Computed values

| crystal | space group | functional | formation energy [eV/atom] |
|---|---|---|---|
| MnVO3F | Cc, No. 9 | r2SCAN+U | -2.4 |
| BaAu(CN)3 | P4/nmm | r²SCAN | -0.2 |
| LaBiS3 | Pnma, No. 62 | HSE06+D3 | -1.4 |
| NaBaVO4 | P3m1 | r²SCAN | -2.8 |